- polar o-Hf₀.₅Zr₀.₅O₂ co-doped with cation-site Ta (6.25%) and anion-site N (3.12%), cell and ions relaxed to zero stress, single Hf₁₅Zr₁₅Ta₂O₆₂N₂ SQS cell: DFT (LDA) (remark: not checked against measurements) a lattice parameter 5.192 Å, b-axis length 4.988 Å, c-axis length 5.011 Å
- zb-ZnO:Na,Ga with Na on 25% and Ga on 25% of cation sites, cell and ions relaxed to zero stress, single Zn₂₄Na₁₂Ga₁₂O₄₈ SQS cell: DFT-r2SCAN (remark: not checked against measurements) a lattice parameter 4.637 Å
- layered hexagonal (held flat) ZnO with Sr on 25% of the cation sites, stress-free, one quasi-random Zn36Sr12O48 cell: DFT-r2SCAN (remark: not checked against measurements) a lattice parameter 3.579 Å, c-axis length 4.816 Å
- bcc tantalum: RPBE unit-cell parameter a 3.339 Å [observed: a = 3.3 Å (bcc, 298 K)]
- perovskite CaTiO₃ with 6 Ti replaced by Sn in a supercell of 8 formula units, one SQS supercell relaxed to zero stress, P21 symmetry, pseudocubic a ≤ b ≤ c: DFT (LDA) (remark: not checked against measurements) unit cell parameter a 3.870 Å, cell length b 3.881 Å, cell length c 3.883 Å, V_cell/Z 58.28 Å3, avg. ∠M–X–M (X = anion linking MX₆ octahedra) 146.6 °, maximum deviation from 90° of the angles between lattice vectors 1.9 °
- rutile TiO2 with 2 Ga for Ti and 1 O vacancy in 8 formula units, lowest arrangement found, (001) film at 0% biaxial strain, space group Cm, the ideal rutile cell's axes a ≤ b: r2SCAN+rVV10 (remark: not checked against measurements) unit cell parameter a 4.581 Å, cell length b 4.581 Å, cell length c 2.974 Å, V_cell/Z 31.19 Å3, maximum deviation from 90° of the angles between lattice vectors 1.8 °
- rock salt Al0.75Sc0.25N with compensating vacancies on 4.17% of the cation sites and compensating vacancies on 4.17% of the N sites, stress-free, one quasi-random Al34Sc12N46 cell: r2SCAN+rVV10 a lattice parameter 4.185 Å
- TiO₂ (rutile), (111) film at +3% biaxial strain, space group Cc, the ideal rutile cell's axes a ≤ b: DFT (LDA) (remark: not checked against measurements) unit cell parameter a 4.648 Å, cell length b 4.648 Å, cell length c 2.917 Å, V_cell/Z 31.47 Å3, maximum deviation from 90° of the angles between lattice vectors 1.9 °
- Nb₄CuSi (P4/mcc, no. 124): DFT-r2SCAN unit-cell parameter a 6.210 Å, unit cell dimension c 5.028 Å
- Sc-doped polar orthorhombic HfO₂ (Pca2₁) with Sc on 12.5% of cation sites and charge-compensating vacancies on 3.12% of O sites, cell and ions relaxed to zero stress, single Hf₂₈Sc₄O₆₂ SQS cell: DFT (LDA) (remark: not checked against measurements) a lattice parameter 5.154 Å, b-axis length 4.986 Å, c-axis length 5.008 Å
- wurtzite-type AlN with strontium substituted on 4.17% and silicon on 4.17% of the cation sites, cell and ions relaxed to zero stress, single Al₄₄Sr₂Si₂N₄₈ SQS cell: DFT (LDA) (remark: not checked against measurements) a lattice parameter 3.113 Å, c-axis length 4.987 Å
- Dy-doped wurtzite AlN with Dy on 8.33% of cation sites, cell and ions relaxed to zero stress, single Al₄₄Dy₄N₄₈ SQS cell: DFT (LDA) (remark: not checked against measurements) a lattice parameter 3.148 Å, c-axis length 4.990 Å
- rocksalt (RS) Al₀.₇₅Sc₀.₂₅N supercell with 18.8 substitutional Zn atoms per 100 cation sites and 6.25 compensating vacancies per 100 N sites, cell and ions relaxed to zero stress, single Al₂₇Sc₁₂Zn₉N₄₅ SQS cell: r2SCAN+rVV10 (remark: not checked against measurements) a lattice parameter 4.226 Å
- Mg-doped polar orthorhombic HfO₂ (Pca2₁) with Mg on 6.25% of cation sites and charge-compensating vacancies on 3.12% of O sites, (111) layer biaxially strained by +2%, one Hf₃₀Mg₂O₆₂ quasirandom cell, no configurational averaging: DFT (LDA) (remark: not checked against measurements) a lattice parameter 5.201 Å, b-axis length 5.024 Å, c-axis length 5.026 Å
- zinc blende GaN with Zn on 8.33% of the cation sites and Ti on 8.33% of the cation sites, stress-free, one quasi-random Ga40Zn4Ti4N48 cell: DFT-PBEsol (remark: not checked against measurements) a lattice parameter 4.511 Å
- Cr3Si-type Mo₃Sn: DFT-PBEsol unit-cell parameter a 5.0631 Å [observed: a = 5.094 Å (A15)]
- Gd-doped wurtzite Al₀.₆₇Sc₀.₃₃N with Gd on 16.7% of cation sites, cell and ions relaxed to zero stress, single Al₂₄Sc₁₆Gd₈N₄₈ SQS cell: DFT (LDA) (remark: not checked against measurements) a lattice parameter 3.385 Å, c-axis length 4.956 Å
- zb-AlN:Ca,Ta with Ca on 33.3% and Ta on 16.7% of cation sites, cell and ions relaxed to zero stress, single Al₂₄Ca₁₆Ta₈N₄₈ SQS cell: r2SCAN+rVV10 (remark: not checked against measurements) a lattice parameter 4.722 Å
- layered hexagonal (held flat) ZnO with Mg on 33.3% of the cation sites, clamped to the wurtzite phase's (0001) plane at +2% biaxial strain, one quasi-random Zn32Mg16O48 cell: DFT-r2SCAN (remark: not checked against measurements) a lattice parameter 3.312 Å, c-axis length 4.574 Å
- zincblende GaN with 12.5% Si and 4.17% charge-compensating vacancies on the cation sublattice, cell and ions relaxed to zero stress, single Ga₄₀Si₆N₄₈ SQS cell: DFT (LDA) (remark: not checked against measurements) a lattice parameter 4.414 Å
- polar o-HfO₂ co-doped with cation-site Ta (3.12%) and anion-site N (1.56%), cell and ions relaxed to zero stress, single Hf₃₁TaO₆₃N SQS cell: r2SCAN+rVV10 (remark: not checked against measurements) a lattice parameter 5.230 Å, b-axis length 5.013 Å, c-axis length 5.043 Å
- polar orthorhombic (Pca21) ZrO₂ with Y on 6.25% of the cation sites and Nb on 6.25% of the cation sites, cell and ions relaxed to zero stress, single Zr₂₈Y₂Nb₂O₆₄ SQS cell: DFT (LDA) (remark: not checked against measurements) a lattice parameter 5.217 Å, b-axis length 5.023 Å, c-axis length 5.039 Å
- Al-doped polar orthorhombic HfO₂ (Pca2₁) with Al on 6.25% of cation sites and charge-compensating vacancies on 1.56% of O sites, (111) layer biaxially strained by -1%, one Hf₃₀Al₂O₆₃ quasirandom cell, no configurational averaging: DFT-PBEsol (remark: not checked against measurements) a lattice parameter 5.197 Å, b-axis length 4.989 Å, c-axis length 5.006 Å
- LaNiGa₂ (Cmmm, no. 65), b > c > a: DFT-r2SCAN unit-cell parameter a 4.235 Å, b-axis length 17.563 Å, unit cell dimension c 4.248 Å